compound & case & method & remark & result \\
\hline
perovskite SrTiO3 with 1 Ba for Sr in 4 formula units & (110) film at 0% biaxial strain, space group Pm, pseudocubic axes a ≤ b, single domain at 0 K and fixed strain & r2SCAN+rVV10 with PBEsol's Born charges and ε∞ & this method missed its lab check; functionals disagree over twofold along one direction; for one orientation of the dopants; the cell is polar, so this may be a frozen ferroelectric's response; omits the quantum motion that keeps real SrTiO3 non-polar & lowest eigenvalue of ε(0) 108; middle eigenvalue of ε_static 233; static relative permittivity ε_r (maximum principal value) 260 \\
oxygen-vacancy–fluorine complex near the interface of an amorphous SiO₂ film on amorphous InGaZnO₄ & 6.4 Å into the amorphous InGaZnO4 from interface 1 & r2SCAN meta-GGA & one site in one model; shallow levels aren't counted & lowest-formation-energy charge state across the whole amorphous InGaZnO₄ band gap 1 e \\
Si(100)-(2×1), with one H on each dimer atom & etch step (*O)2(*SiH)SiH + F2(g) → (*O)(*SiH)SiHF + *OF (F2 breaking the Si-O back bond; O inserted in two of its back bonds), 1.18 nm² cell & HSE06-D3(BJ)//r2SCAN+rVV10 & its k-points omit Γ, so the gap may be too wide & theoretical electronic band gap of the thin slab prior to the step, with surface states included 2.23 eV; position of the slab's highest filled level prior to reaction, with the vacuum level set to zero -5.53 eV; slab conduction band minimum (CBM) including surface states, relative to vacuum, before reaction -3.29 eV; theoretical thin-slab E_gap incl. surface states after reaction and desorption of any volatile product 2.23 eV; E_HOMO of the reacted slab (E_vac = 0, any gas product removed) -5.80 eV; lowest unoccupied energy level of the slab relative to vacuum after the reaction step and removal of any gaseous product -3.57 eV \\
polar orthorhombic (Pca21) ZrO2 & (111) film at +1% biaxial strain, single domain, axis 1 the long one and 3 along the polarization as counted from fluorite & r2SCAN meta-GGA & not checked against measurements & piezoelectric modulus d33,f of a laterally clamped film along the surface normal -2.01 pm/V \\
uncovered (0001) face of ruthenium & Cl atom (bonded to Ta) of intact adsorbed TaCl5, coverage 0.99 per nm² & PBEsol ΔSCF on r2SCAN+rVV10 geometries & its lab check passed, but had no case like this; a charge-transfer final state, so the main line may lie higher & Cl 2p3/2 core-level binding energy relative to E_F (calibrated against one experimental peak) 197.82 eV \\
reaction Si2H6* → 2 SiH3* on Si-terminated tetragonal MoSi2(112) precovered with 12.1 O per nm² & 1.24 nm² cell & harmonic transition-state theory on optB88-vdW//rev-vdW-DF2 & the same calculation in rev-vdW-DF2 missed its lab check on clean surfaces' barriers; the layer has a lower arrangement that the search missed; the surface itself rearranges; the layer rearranges into a lower form than its reference; may include a further rebuilding of the surface; only an estimate, as no saddle converged & log₁₀ of the reaction probability per gas-surface collision at 300 °C, without blocking by the layer -17.3 \\
a free-standing (101) film of 5 cation layers cut from tetragonal (P42/nmc) HfO2 & indexed on a 3.6 × 3.6 × 5.2 Å cell, with 1 × (3 O replaced by 2 N) on each face per 45 Å² cell & r2SCAN+rVV10 & not checked against measurements; it may have no barrier to the lower form; only metastable & ⟨d_bond⟩ in cation layer 1 from the surface (both faces averaged) 2.111 angstrom; ⟨d_bond⟩ in cation layer 2 from the surface (both faces averaged) 2.169 angstrom; ⟨d_bond⟩ in cation layer 3 from the surface (both faces averaged) 2.146 angstrom \\
methylated amorphous SiO₂ with 2.8 Si-CH₃/nm² and 1.4 OH/nm² (model of SiOCH) & reaction Ru(tmm)(CO)3 → Ru(tmm)(CO)2* + CO (Ru(tmm)(CO)3 = tricarbonyl(trimethylenemethane)ruthenium) at a full inhibitor layer of butyltrihydroxysilane (bound by Si(nBu)(OH)3 → SiC4H11O3* + H*; 2.8 per nm²), less one molecule per cell,, 1.45 nm² cell, gas at 10 Pa & transition-state theory on optB88-vdW//r2SCAN+rVV10 & not checked against measurements; from a constrained structure, not a true saddle; one patch of a glass that a learned potential made; the slab may have a lower form; with estimated vibrations & log10 of the first-order rate constant for reaction of the adsorbed species, in s⁻¹, at 250 °C -5.9 \\
a-InGaZnO₄ (low density, 5.24 g/cc) & O atom (bonded to 1 In, 1 Ga and 1 Zn at 1.85 to 2.11 Å), defect-free, quenched sample 7 & r2SCAN meta-GGA & such values missed their lab check; a learned potential made the glass & NQCC C_Q for ¹⁷O 5.17 MHz; EFG tensor asymmetry 0.33 \\
amorphous Ga2O3 & Ga atom (bonded to 4 O; 3.30 Å from the defect) at an O vacancy (charge 0; the missing O was bonded to 3 Ga; nearest metals Ga at 1.5 Å, Ga at 1.6 Å, Ga at 2.5 Å, Ga at 3.3 Å and Ga at 3.3 Å) & r2SCAN meta-GGA & such values missed their lab check; a learned potential made the glass; the sign means little, as η is near 1 & NQCC C_Q for Ga-71 10.6 MHz; EFG tensor asymmetry 0.94 \\
a 4-atom Ta cluster on bare TiN(100) & lowest form found, unreacted with the surface & r2SCAN+rVV10 & this method missed its lab check; the program warned about an electronic state & per-atom dissociation energy of the supported cluster into isolated adatoms 2.19 eV; adatom detachment energy (one atom, final state an isolated adatom) 4.00 eV; excess energy per atom relative to the bulk metal 1.93 eV; binding energy per atom relative to free atoms (positive = bound) 6.37 eV; splitting energy into 2-atom + 2-atom adsorbed clusters 3.79 eV \\
reaction Mo(cyclo[CCHCHCHCHCH])* → Mo* + cyclo[CCHCHCHCHCH]* on Mo/N-terminated β-Mo2N(001) & - & r2SCAN+rVV10//rev-vdW-DF2 & this method puts whole depositions too far uphill & reaction energy with each species adsorbed separately 0.38 eV \\